First-principles data

1. 2H-AlN, cobalt at the aluminum position, charge -2, spin 1, about C1 symmetry, nucleus: N with 3 Al at 1.81 Å and 1 Co at 2.14 Å, 2.14 Å from the atom with the most spin: PBEsol on HSE06 geometries ¹⁴N Fermi contact hyperfine constant 2.88 MHz, ¹⁴N dipolar HFCC A_dip (A∥ = A_iso + 2A_dip) 0.97 MHz, ¹⁴N quadrupole coupling constant e²qQ/h 0.69 MHz, Voronoi spin population of the atom 0.024 electrons
2. wurtzite GaN (P6_3mc), lithium–fluorine complex (Li(Ga)–F(i)), charge -2, spin 1/2, about Cs symmetry, nucleus: N with 4 Ga at 1.93 to 1.98 Å, 2.84 Å from the atom with the most spin, mean of 2 alike: r2SCAN on HSE06 geometries (remark: in a test radical the isotropic part was over 25% off the all-electron value) ¹⁴N Fermi contact hyperfine constant 2.60 MHz, ¹⁴N dipolar HFCC A_dip (A∥ = A_iso + 2A_dip) 1.24 MHz
3. h-BN (P63/mmc), O on N's site next to O on N's site, at the measured lattice, charge -1, spin 1/2, about C1 symmetry, nucleus: N with 3 B at 1.40 to 1.45 Å, 2.39 Å from the atom with the most spin: HSE06 ¹⁴N Fermi contact hyperfine constant 0.88 MHz, ¹⁴N dipolar HFCC A_dip (A∥ = A_iso + 2A_dip) 1.34 MHz, Voronoi spin population of the atom 0.024 electrons, p-projected spin magnetization within the atom's PAW sphere 0.008 electrons
4. sinoite (N2OSi2), phosphorus–phosphorus complex (P(Si)–P(Si)), charge +1, spin 1/2, about C1 symmetry, nucleus: N with 1 P at 1.66 Å and 2 Si at 1.75 to 1.76 Å, 4.69 Å from the atom with the most spin: PBEsol on HSE06 geometries (remark: this charge is never the stable one) ¹⁴N Fermi contact hyperfine constant 5.07 MHz, ¹⁴N dipolar HFCC A_dip (A∥ = A_iso + 2A_dip) 1.47 MHz, ¹⁴N quadrupole coupling constant e²qQ/h -2.88 MHz, Voronoi spin population of the atom 0.026 electrons
5. beta-N4Si3, germanium–silicon complex (Ge(Si)–Si(N)), charge +2, spin 1/2, on the N site with 3 Si at a mean 1.74 Å, about Cs symmetry, nucleus: N with 3 Si at 1.73 Å, 5.39 Å from the atom with the most spin, mean of 2 alike: r2SCAN on HSE06 geometries (remark: in a test radical the isotropic part was over 25% off the all-electron value) ¹⁴N Fermi contact hyperfine constant 1.36 MHz, ¹⁴N dipolar HFCC A_dip (A∥ = A_iso + 2A_dip) 0.31 MHz